## ordered Hf0.5Zr2Ti0.5Sn [C2/m, monoclinic]
DFT (LDA) results
remark: doubtful: it includes the strain energy of another functional's geometry
energy of mixing ΔE_mix (reference states: Zr5TiSn2 and Hf5TiSn2, both in space group I4/mmm): 3.440 meV/atom